B–O bond cleavage in the borosilicate glass cluster model [B(OH)F2-OSiH3]⁻ by OH⁻ in aqueous solution, with 3 extra water molecules treated explicitly, 1 mol L⁻¹ etchant, via a dissociative pathway; DLPNO-CCSD(T)/CBS//B3LYP-D4 plus ωB97M-V/SMD solvation (remark: this method missed its lab check; continuum solvation is poor at so high a charge); Gibbs free energy of association of the separated reactants into the reactant complex at 25 °C: 33.1 kJ/mol; Gibbs energy of the first transition state relative to the separated reactants (B-O breaks, 25 °C): 92.2 kJ/mol; free energy of the bond-cleaved intermediate (no replacement group bound) with respect to the isolated reactants at 25 °C: 68.3 kJ/mol; free energy of the second transition state (B–O bond formation and hydrogen transfer) with respect to the isolated reactants at 25 °C: 95.0 kJ/mol; free energy of the product complex with respect to the isolated reactants at 25 °C: 11.2 kJ/mol